DFT results

Formula	Space group	Case	Functional	Work function [eV]
L21 FeRu2Si	-	(110) surface	r2SCAN	4.7
In4SrLi	Immm	(112) surface	r2SCAN	3.5
Au3Sr2As	Fmmm	(102) surface	r2SCAN	3.4
PdRhNb6	P4/mmm	(112) surface	r2SCAN	4.5
NiVP	Pnma	(100) surface	r2SCAN	3.6
GaSr2	Pnma	(110) surface	r²SCAN+rVV10	2.6
InNiSb	F-43m	(210) surface, without spin polarization	r²SCAN+rVV10	4.5
SrPdIn	Pnma	(101) surface	r2SCAN	2.7